Computed values

We ran r2SCAN on tetragonal magnesium bismuthate (I4/m) and found that its density is 6.26 g/cm³, its energy above competing phases is 98 meV/atom and its cohesive energy is 3.89 eV/atom. We ran r²SCAN, with faces that a learned potential relaxed and DFT didn't on Cd2Nb2O7 (Fd-3m) and found that its formation energy of a 5 nm particle, from slabs that a learned potential relaxed and DFT didn't is -2.236 eV per atom.